At the LAK with a full core hole on r2SCAN geometries level, an O atom (neighbours Ga at 1.83 Å (which has 4 O), Ga at 1.87 Å (4 O), In at 2.17 Å (6 O)) in amorphous InGaZnO4 (defect-free, quenched sample 7, 1 eV broadening, energy scale calibrated to ZnO's measured peak) (remark: such values missed their lab check; a learned potential made the glass) shows an onset of the O K-edge absorption (where the cross-section reaches 0.25 Mb) of 532.34 eV, a centroid of the O K-edge absorption (over 528 to 548 eV) of 538.78 eV, a peak energy of the O K-edge absorption (1st of 3 peaks) of 534.9 eV, a peak energy of the O K-edge absorption (2nd of 3 peaks) of 541.6 eV and a peak energy of the O K-edge absorption (3rd of 3 peaks) of 545.5 eV.